Computed values

r2SCAN predicts that Cs4V2O7 (C2/m) has a magnetization M of 0.00 μB per atom.
PBE gives Eu3Ga5 (Cmcm) a magnetization M of 2.60 μB per atom.
r²SCAN+D3 predicts that Li2HfTeO6 (No. 146) has a magnetization M of 0.00 μB per atom.
r²SCAN+U predicts that K2Mn2(SeO3)3 (No. 160) has a magnetization M of 0.00 μB per atom.
PBE gives BaLa3O4Cl4 (No. 99) a magnetization M of 0.08 μB per atom.
r2SCAN predicts that Li2SrThO4 (No. 26) has a magnetization M of 0.00 μB per atom.
r2SCAN predicts that Sr2Si(CN2)4 (No. 82) has a magnetization M of 0.00 μB per atom.
PBE predicts that TiNb3 (No. 225) has a magnetization M of 0.00 μB per atom.
PBEsol predicts that Ni2Be2Si (No. 156) has a magnetization M of 0.00 μB per atom.
r²SCAN+rVV10 gives CsPaCl6 (No. 163) a magnetization M of 0.00 μB per atom.
PBEsol predicts that ErS2 (No. 14) (remark: 4f moments left out) has a magnetization M of 0.00 μB per atom.
PBE predicts that Y3Sc3NiTe2 (No. 189) has a magnetization M of 0.06 μB per atom.